Computed values

Formula  Space group  Theory  Result
PdAg$_2$Zn$_3$ intermetallic  Cmmm  r²SCAN  states at the Fermi level per eV per atom of its element (Pd 4d) 0.18; states at the Fermi level per eV per atom of its element (Ag 4d) 0.039; states at the Fermi level per eV per atom of its element (Zn 3d) 0.005
barium scandium tin selenide Ba$_2$ScSnSe$_5$  Cmc2$_1$  r2SCAN+rVV10  states at the Fermi level per eV per atom of its element (Ba 5d) 0.069; states at the Fermi level per eV per atom of its element (Sc 3d) 0.22; states at the Fermi level per eV per atom of its element (Sn 5s) 0.79; states at the Fermi level per eV per atom of its element (Sn 5p) 0.18; states at the Fermi level per eV per atom of its element (Se 4p) 0.31
VWMo intermetallic  I4mm  r²SCAN  states at the Fermi level per eV per atom of its element (V 3d) 0.40; states at the Fermi level per eV per atom of its element (W 5d) 0.23; states at the Fermi level per eV per atom of its element (Mo 4d) 0.23
scandium silver silicide ScAgSi  Pnma  r²SCAN  states at the Fermi level per eV per atom of its element (Sc 3d) 0.27; states at the Fermi level per eV per atom of its element (Ag 4d) 0.020; states at the Fermi level per eV per atom of its element (Si 3p) 0.033
Zr$_7$Bi$_4$ intermetallic  C2/m  r²SCAN  states at the Fermi level per eV per atom of its element (Zr 4d) 0.79; states at the Fermi level per eV per atom of its element (Bi 6s) 0.006; states at the Fermi level per eV per atom of its element (Bi 6p) 0.078
platinum iridium telluride PtIr$_2$Te$_6$  C2/m  r2SCAN+rVV10  states at the Fermi level per eV per atom of its element (Pt 5d) 0.37; states at the Fermi level per eV per atom of its element (Ir 5d) 0.29; states at the Fermi level per eV per atom of its element (Te 5s) 0.037; states at the Fermi level per eV per atom of its element (Te 5p) 0.27
Y4NiSeS2  P2/m  r²SCAN  states at the Fermi level per eV per atom of its element (Y 4d) 0.78; states at the Fermi level per eV per atom of its element (Ni 3d) 0.25; states at the Fermi level per eV per atom of its element (Se 4p) 0.069; states at the Fermi level per eV per atom of its element (S 3p) 0.092
CdO$_6$SYb$_2$  P$\bar{1}$  r²SCAN  states at the Fermi level per eV per atom of its element (Yb 5d) 0.039; states at the Fermi level per eV per atom of its element (Yb 4f) 4.15; states at the Fermi level per eV per atom of its element (Cd 4d) 0.003; states at the Fermi level per eV per atom of its element (S 3p) 0.006; states at the Fermi level per eV per atom of its element (O 2p) 0.044